diffusion of the Ru vacancy along the coincidence interface of RuAl(110) with Ti(0001), 10:18 coincidence cell, rotation angle 5.3°, Ti strained by -2.2% and -4.2% by r²SCAN (remark: this method missed its lab check; an idealized interface) → energy of the defect at the boundary minus that of the same defect in bulk RuAl -0.15 eV